The reaction HfCpCl3 → C5H4Cl3Hf* + H* (by C-H scission; HfCpCl3 = trichloro(cyclopentadienyl)hafnium) at a full inhibitor layer of (dimethylamino)trimethylsilane (bound by SiMe3(NMe2) → SiC5H14N* + ½ H2; 1.9 per nm²) on clean Ru(0001) (surface cell area 1.57 nm²) was studied in r²SCAN+rVV10 (remark: not checked against measurements; the inhibitors move aside, over an unknown barrier), where its reaction energy (from the separated reactants to the adsorbed products) equals -1.30 eV.
Within RPBE//rev-vdW-DF2, the decomposition of chemisorbed or physisorbed AlI₄ to surface-bound AlI₃ and I on Al/Sc-terminated Al₃Sc(111) (remark: this method puts whole depositions too far uphill) is found to have a reaction energy (each species adsorbed separately) of -0.82 eV.
The reaction OH* + PhCOOH → C7H5O2* + H2O (PhCOOH = benzoic acid) on amorphous SiO₂ with a methylated surface, used as a model of SiOCH, having 2.8 Si-CH₃ and 1.4 OH per square nanometer (surface cell area 1.45 nm²) was studied in HSE06-D3(BJ)//r²SCAN+rVV10 (remark: not checked against measurements; one patch of a glass that a learned potential made; the slab may have a lower form), where its reaction energy (from the separated reactants to the adsorbed products) equals -0.59 eV, its reaction energy (from the separated reactants to the separated products) equals -0.12 eV and its desorption energy of the gaseous product equals 0.47 eV.
Within rev-vdW-DF2//r²SCAN+rVV10, the reaction CH3* + H* → CH2* + H2(g) (elimination from an adsorbed fragment; the group's H leaves with the other site's H, and its C atom bonds to that site) at two neighbouring atoms of a step's edge (Si-CH3 and Si-H) on otherwise H-covered 4H-SiC(000-1) with bilayer steps (2.62 nm² cell) (remark: not checked against measurements) is found to have a reaction energy (to the separated products) of 2.53 eV, a reaction energy (to the adsorbed products, before desorption) of 2.47 eV and a desorption energy of the gaseous product of 0.06 eV.